We ran DFT (PBEsol) on Sn2MgO3 in Pmn21, #31 ((001) plane strained biaxially by -1%) and found that its hole mass (harmonic mean over directions) is 0.418 m_e, its median energy of the optical transitions is 3.323 eV, its energy relative to the unstrained cell is 0.857 meV/atom and its mean in-plane stress, positive in tension is -0.638 GPa.
We ran r2SCAN+rVV10 on InGeTe3 in P-31m, #162 ((0001) plane strained biaxially by +1%) and found that its strain normal to the (0001) plane is -0.765 %.
We ran DFT (PBEsol) on Ti3V3MoNi in R-3, #148 and found that its density of states within about 0.4 eV of the Fermi level is 1.228 states/eV per atom, its shear modulus (Hill average) is 33.84 GPa, its Young's modulus (Hill average) is 95.28 GPa, its elastic constant C11 is 216.0 GPa, its elastic constant C12 is 151.7 GPa and its elastic constant C13 is 154.4 GPa.
We ran N12-SX on Ca2Au2AsSb in P3m1, #156 ((0001) plane strained biaxially by +3%) and found that its density of states within about 0.2 eV of the Fermi level is 0.044 states/eV per atom.
When Ga5Al3Te3Se5 in P3m1, #156 (at 1 GPa) is calculated with SevenNet-l3i5+D3(BJ) (machine-learned potential), the volume is 26.3 Å³ per atom.
When Ni2AuIn2 in P3m1, #156 is calculated with r2SCAN-L, the volume is 17.2 Å³ per atom.
When PtPd2Au in P4/mmm (+2% biaxial strain in the (001) plane) is calculated with r2SCAN meta-GGA (remark: doubtful), the energy relative to the unstrained cell is 4.357 meV/atom.
We ran r2SCAN meta-GGA on Ba2CaNAs in P4/mmm, #123 and found that its volume is 28.5 Å³ per atom.
We ran HSE06+D3 on C4H12Si in Pnma, #62 (at 2 GPa) and found that its theoretical smallest direct gap is 7.654 eV.
We ran r2SCAN meta-GGA on Ti4GaS8 in F-43m and found that its lattice constant a is 9.971 Å, its density is 3.468 g/cm³ and its mean distance to the nearest neighbour is 2.341 Å.
When NdHgPO in R-3m, #166 is calculated with MACE-MPA-0 (machine-learned potential), the elastic constant C44 is 18.99 GPa, the Poisson's ratio (Hill average) is 0.357, the longitudinal speed of sound in a polycrystal is 3.742 km/s, the transverse speed of sound in a polycrystal is 1.767 km/s and the elastic Debye temperature is 216.7 K.
We ran WC on LaInHgSe3 in Cmcm and found that its volume is 28.4 Å³ per atom.
When B-Ta2O5 in C2/c is calculated with r2SCAN meta-GGA, the electron effective mass is 1.98 electron masses.
We ran HSE06 hybrid DFT on Rb3K2LiAs2 in R-3m (remark: doubtful) and found that its hole mass (harmonic mean over directions) is 2.480 m_e.
We ran DFT (PBEsol) on In2GaSb3 in C2/c, #15 and found that its volume is 26.0 Å³ per atom.
When BaSrMg5Ag5 in Pmmm is calculated with r2SCAN meta-GGA, the density of states within about 0.4 eV of the Fermi level is 0.496 states/eV per atom.